DD-PBE0 on HSE06 geometries gives a pair made of Ge-site Y and Ge-site P in alpha-quartz germanium oxide [P3<sub>1</sub>21] (charge +1, spin 1/2, about C1 symmetry, nucleus: Ge with 4 O at 1.73 to 1.81 Å, 1.81 Å from the atom with the most spin) (remark: a lower, rearranged state exists; the isotropic part lacks core polarization) a ⁷³Ge Fermi contact hyperfine interaction of 20.4 MHz and a b(⁷³Ge) (hyperfine tensor with A∥ = a + 2b) of 0.52 MHz.

HSE06 predicts that a pair made of Si-site Sb and Ge-site P in zinc-blende SiGe (an ordered alloy, charge +1, spin 1/2, about C3v symmetry, nucleus: Ge with 4 Si at 2.39 to 2.40 Å, 8.19 Å from the atom with the most spin, mean of 3 alike) (remark: the isotropic part lacks core polarization) has a ⁷³Ge Fermi contact hyperfine interaction of -12.0 MHz and a b(⁷³Ge) (hyperfine tensor with A∥ = a + 2b) of -0.56 MHz.

PBEsol on HSE06 geometries predicts that Au on a lattice site in α-germanium (at the measured lattice, charge 0, spin 1/2, about Cs symmetry, nucleus: Ge with 4 Ge at 2.45 Å, 4.0 Å from the atom with the most spin, mean of 2 alike) (remark: sensitive to the k-mesh; rough, as it's sensitive to the k-mesh; the isotropic part lacks core polarization) has a ⁷³Ge Fermi contact hyperfine interaction of -6.45 MHz and a b(⁷³Ge) (hyperfine tensor with A∥ = a + 2b) of -1.91 MHz.

PBEsol on HSE06 geometries predicts that a pair made of Zr-site Ge and O-site Cl in monoclinic zirconium oxide (charge 0, spin 1/2, on the O site with 3 Zr at a mean 2.09 Å, about C1 symmetry, nucleus: Ge with 4 O at 1.82 to 2.16 Å and 1 Cl at 2.43 Å, part of the defect and with the most spin) (remark: this charge is never the stable one; the isotropic part lacks core polarization) has a ⁷³Ge Fermi contact hyperfine interaction of -997 MHz and a b(⁷³Ge) (hyperfine tensor with A∥ = a + 2b) of -9.17 MHz.

DD-PBE0 on HSE06 geometries gives a pair made of Al-site Si and Al-site Ge in 2H-aluminium nitride (charge -1, spin 1/2, about Cs symmetry, nucleus: Ge with 2 N at 2.03 Å, part of the defect and with the most spin) (remark: this charge is never the stable one; the isotropic part lacks core polarization) a ⁷³Ge Fermi contact hyperfine interaction of 36.6 MHz and a b(⁷³Ge) (hyperfine tensor with A∥ = a + 2b) of -27.8 MHz.